Simulation summary

crystal & symmetry & system & method & remark & result \\
\hline
ThCl4 & I41/amd & interstitial Li & r2SCAN+rVV10 with HSE06 band edges & further charges may be stable & number of unpaired spins in charge state +1 0.00; number of unpaired spins in charge state 0 1 \\
w-BN & P63mc & S on N's site & r2SCAN with HSE06 band edges & - & number of unpaired spins in charge state +1 0.00; number of unpaired spins in charge state 0 1; number of unpaired spins in charge state -1 0.00 \\